First-principles data

With r2SCAN, we obtain for Ni3Sc12N12H2 (P21/m) a largest local moment of 0.66 μB, a magnetization of 0.03 T and an absolute DOS spin polarization at EF of 31 %.
With r2SCAN+rVV10, we obtain for SrGd₂ThAs₄ (P2/c, #13) (remark: the magnetic order is undecided) a magnetic moment of 0.00 μB/atom.
Calculations on the Sc₉Ti₄N₁₄(21̄2) surface (P1̄, #2) with r2SCAN yield a vacuum work function of 2.93 eV.
With r2SCAN+rVV10, we obtain for the (130) surface of Sr2MgBi2 (Cmc21) a valence band maximum below the vacuum level of 3.35 eV.